DFT results

According to GAM, PtAuSn4 [P4/mmm] has a volume of 26 Å³ per atom.
According to DFT-r2SCAN, MgPtNiZn [I-4m2] has a volume of 14 Å³ per atom.